DFT results

Compound	System	Method	Remark	Core-level Ru 3d5/2 binding energy (from the Fermi level, calibrated to one measured line) [eV]	Core-level Ru 3d5/2 binding-energy shift (relative to the substrate's own line) [eV]	Initial-state part of the Ru 3d5/2 shift (relative to the substrate's own line) [eV]	Final-state (screening) part of the Ru 3d5/2 shift (relative to the substrate's own line) [eV]
Ru(0001), with a quarter layer of O in hcp hollows (2×2)	surface Ru atom (bonded to 9 Ru, and to Cl of the adsorbate; 1.2 Å below the adsorbate-free surface's top heavy atom; one of 3 alike) beside reacted SiMe2Cl2 (split into C2H6ClSi (on O and Ru) and Cl (on Ru)), coverage 0.99 per nm²	r²SCAN ΔSCF on r²SCAN+rVV10 geometries	its lab check passed, but had no case like this; other products may be lower	279.64	-0.35	-0.29	-0.06